DFT results

| Crystal | Symmetry | Case | Method | Ionization potential [eV] |
|---|---|---|---|---|
| HgZn2Te3 | Imm2 | (010) surface, 19.7 Å film | PBEsol | 4.93 |